First-principles data

monoclinic Hf3WC4 (hafnium tungsten carbide) in C2/m, (010) surface, 8.0 Å thick by HSE06 -> E_vac − EF 3.4 eV
MgSc2B6 (magnesium scandium boride), slab cut parallel to the (10-10) plane, film thickness ca. 14 Å, Miller–Bravais indices {11-20} in the underlying hexagonal lattice by PBEsol -> E_vac − EF 3.8 eV
intermetallic Sc2CoGa, slab cut parallel to the (110) plane, approx. thickness 9 Å, Ru instead of the outermost Ga by HSE06 (remark: doubtful) -> E_vac − EF 3.7 eV
monoclinic Ca2Pd3Sb2 (calcium palladium antimonide) in C2/m, (100) surface, 5.0 Å thick by r²SCAN -> E_vac − EF 3.7 eV
rhombohedral SnSb3 (tin antimonide) in R-3m, (0001) surface, 11.0 Å thick by HISS+SOC -> E_vac − EF 4.8 eV
W2CoPt in I4/mmm, (100) surface, 3.8 Å film by HSE06 -> E_vac − EF 4.8 eV